r2SCAN meta-GGA run on Au2Zn5 (C2/c) finished: computed energy band gap = 0.00 eV
r2SCAN meta-GGA run on YGaSi (Imma) finished: imaginary part of the interband dielectric function at 0.5 eV = 57, imaginary part of the interband dielectric function at 0.75 eV = 45, imaginary part of the interband dielectric function at 1 eV = 42, imaginary part of the interband dielectric function at 1.25 eV = 33, imaginary part of the interband dielectric function at 1.5 eV = 30, imaginary part of the interband dielectric function at 2 eV = 23
r2SCAN meta-GGA run on Pr4(SeO3)2(SeO4)F6 (C2/c) (remark: 4f levels left out) finished: hull distance = 0.0 meV per atom, crystal density = 5.40 g cm⁻³
r2SCAN+rVV10 run on BaLaAuSe3 (P21/m) finished: elastic tensor component C46 = 1.6 GPa